First-principles data

Calculations on 4H-silicon carbide ((0001) biaxial strain, ε = +1.5%) with DFT (PBE) yield a static dielectric constant ε0 of 10.7. In the lab, unstrained SiC (4H, P63mc) shows a static permittivity of 9.7 (300 K).

With DFT (LDA), we obtain for SnHfO4 (space group No. 123) (remark: doubtful) a static dielectric constant ε0 of 27.7.

Calculations on TaHf2ScO8 (space group No. 82) with DFT (PBEsol) yield a static dielectric constant ε0 of 64.8.

With DFT (PBE), we obtain for ZnSiN2 (space group R3m) (-1% biaxial strain in the (0001) plane) (remark: doubtful) a static dielectric constant ε0 of 10.9.